First-principles data

Within r²SCAN+rVV10, a C atom (bonded to 3 H and N) of gaseous methylamine (MeNH2) (isolated, in vacuum) is found to have a d_min(C–H) of 1.09 angstrom, a max. C-H bond distance of 1.10 angstrom and a bond distance R(C–N) of 1.46 angstrom.
Within LAK ΔSCF on r²SCAN geometries, an In atom (with a share of the trapped electrons; neighbours O at 2.15, 2.16, 2.21, 2.34 and 2.50 Å; nearest metal In at 3.04 Å; 3.4 Å from the defect) at an O vacancy holding one H (charge -1; as H on metal; the missing O was bonded to 1 In, 1 Ga and 1 Zn; nearest metals Ga at 1.8 Å, Zn at 2.1 Å, In at 2.3 Å, Zn at 2.9 Å and Zn at 3.2 Å) in amorphous InGaZnO4 of low density (5.24 g/cm³) (remark: not checked against measurements; a learned potential made the glass; it may ionize in a larger cell; metals trap two of the electrons, and in HSE06 such forms are almost never as stable as charge +1; without the cell's charged background, about 0.2 eV higher per unit of positive charge) is found to have an In 3d BE shift vs. mean In BE of the defect-free film of -0.53 eV.
An O atom (bonded to 1 In, 1 Ga and 2 Zn; 3.21 Å from the defect) at an O vacancy (charge +2; the missing O was bonded to 2 In and 2 Zn; nearest metals In at 2.0 Å, Zn at 2.4 Å, In at 2.5 Å, Zn at 3.2 Å and Zn at 3.3 Å) in amorphous In-Ga-Zn oxide (In:Ga:Zn = 1:1:2) was studied in HSE06 on r²SCAN geometries (remark: such values missed their lab check; a learned potential made the glass; includes a lasting rearrangement of the glass), where its C_Q(¹⁷O) equals -2.31 MHz.
the gas-phase dissociative electron attachment e⁻ + RhMeF2 → RhMeF + F⁻ was studied in CCSD(T)//ωB97X-D3(BJ) (remark: not checked against measurements), where its thermodynamic energy threshold E_thr at 0 K equals 0.79 eV.